When a (010)-oriented Bi2 O10 S3 surface (space group C2/c) is calculated with DFT-r2SCAN, the IP is 7.59 eV.